{"formula": "MnBa2Se2F2", "sg": "P-4m2", "xc": "r²SCAN and HSE06", "largest longitudinal e [C/m²]": 0.10, "largest longitudinal d [pC/N]": 1.4, "largest shear d [pC/N]": 3.1, "size of hydrostatic d [pC/N]": 0.0, "largest longitudinal g [mV m/N]": 15.0, "largest thickness coupling k2 [%]": 0.1}
{"formula": "rubidium hexafluoroplatinate(IV) (Rb2PtF6)", "sg": "P-3m1", "case": "electrons", "xc": "HSE06 + SOC", "remark": "The electrons are so heavy that they may hop rather than move in bands, which the calculation assumes", "highest power factor over relaxation time (300 K) [×10¹⁰ W/(m K² s)]": 19, "highest power factor over relaxation time (600 K) [×10¹⁰ W/(m K² s)]": 17, "highest power factor over relaxation time (900 K) [×10¹⁰ W/(m K² s)]": 15}
{"formula": "IGZO (ZnInGaO4)", "sg": "Cmcm", "xc": "r²SCAN", "remark": "without LO-TO splitting", "highest zone-center phonon frequency [cm-1]": 722}
{"formula": "Ca3WN4", "sg": "Pmn21", "xc": "r²SCAN", "nearest neighbours (W–N) [Å]": 1.83, "nearest neighbours (Ca–N) [Å]": 2.26}